## CdSn5Te5S [Cm]
SevenNet-l3i5 (machine-learned potential) results
remark: doubtful: the cell and its end members may not have kept one structure
energy of mixing ΔE_mix (reference states: CdSn₅Te₆ and CdSn₅S₆, both in space group C2/m): 4.802 meV atom⁻¹